Computed values

MgNiCo$_3$O$_8$ (R$\bar{3}$m, no. 166)
functional: r2SCAN+U
3d orbital population per Ni atom (occupied states): 8.2
mean energy of the filled nickel 3d states measured from the valence band edge: -2.46 eV
3d orbital population per Co atom (occupied states): 6.9
mean energy of the filled cobalt 3d states measured from the valence band edge: -3.78 eV
2p orbital population per O atom (occupied states): 5.0
mean energy of the filled oxygen 2p states measured from the valence band edge: -3.34 eV